Task: estimate the r2SCAN molecular dynamics result for the recoil ejection of H from the surface of Si(111), with one H on each top Si atom, then modified (added HCl: 5.2 per nm²) (kick along the outward normal to the H atom, which has 1 H-Si bond to the surface and lies 2.27 Å below the highest atom, 1.15 nm² cell at 0 K, one trajectory after a recoil of 4.203 eV).
Answer: atomic-sphere-projected spin magnetic moment of the hydrogen at 39.58 fs into the trajectory 0.38 μB and atomic-sphere-projected spin magnetic moment of the hydrogen at 48.86 fs into the trajectory 0.38 μB